According to DFT (r2SCAN), Lu deposited on InAlP$_{2}$(110) has an interfacial energy of -2.06 J/m².
At the r2SCAN+rVV10 level, CaO(100) on a Cu$_{2}$ZnSnS$_{4}$(001) substrate shows a d$_{min}$ (film–substrate) of 2.03 Å.
At the r2SCAN+rVV10 level, Al(100) on a ScRh$_{3}$(111) substrate, fit 4 shows a work of separation per unit area of 4.24 J/m², a d$_{min}$ (film–substrate) of 2.42 Å and a contact potential difference Φ(Al) − Φ(ScRh$_{3}$) of -0.0336 eV.
According to the RPA on formation and cohesion (on r2SCAN's orbitals), ScFeAl in #38 has a formation energy in the random phase approximation of -0.38 eV atom⁻¹ and an E$_{coh}$ (RPA) of 4.17 eV atom⁻¹.